| Compound | Symmetry | System | Functional | Minimum optical phonon frequency ω_min at the Γ point (imaginary modes negative) [cm-1] |
|---|---|---|---|---|
| InAlBP3 | P3m1 | on the lattice of InAlBAs3 | DFT (PBEsol) | 72.27 |
| zinc indium telluride | R3m | - | rVV10 | 16.04 |
| ordered In₀.₂₅Ga₀.₂₅Al₀.₅P₀.₅Sb₀.₅ | P2 | -1.2% biaxial strain in the (001) plane | DFT (PBEsol) | 50.29 |
| BaMn₂Sn₂ | I4/mmm | - | PET-OMat-S (machine-learned potential) | 22.27 |